Computed values

Compound & Symmetry & Method & Remark & Result \\
\hline
Ba4YLu3O10 & C2 & PBEsol & - & mean clamped-ion dielectric constant 4.118; static refractive index n(0) averaged over directions 2.029 \\
Ga2Al5As7 & R3m & PBEsol & doubtful & mean clamped-ion dielectric constant 10.62; average κ_L at 300 K 34.10 W/(m·K); phonon thermal conductivity perpendicular to the c-axis at 300 K 38.47 W/(m·K); c-axis κ_lat at 300 K 25.37 W/(m·K); directionally averaged lattice thermal conductivity at 300 K without isotope scattering 34.33 W/(m·K); static refractive index n(0) averaged over directions 3.259 \\
Na3InCl6 & R-3 & PBEsol & - & mean clamped-ion dielectric constant 2.816; static refractive index n(0) averaged over directions 1.678; birefringence Δn (n_e − n_o) 0.048 \\
CsLiTeBr6 & P312 & PBEsol & - & mean clamped-ion dielectric constant 3.628; static refractive index n(0) averaged over directions 1.905; birefringence Δn (n_e − n_o) -0.218 \\